DFT results

Within DFT (r2SCAN), Pd8Ge2S [#12] is found to have a formation energy per atom of -0.36 eV atom⁻¹.

Within DFT (r2SCAN), RaGd2Si3O10 [#11] is found to have a formation energy per atom of -3.38 eV atom⁻¹.

C18H20Li2O12 [#2] was studied in r2SCAN+rVV10, where its formation energy per atom equals -0.65 eV atom⁻¹.

Within DFT (r2SCAN), K2Mg(SeO3)2 [#166] is found to have a formation energy per atom of -1.72 eV atom⁻¹.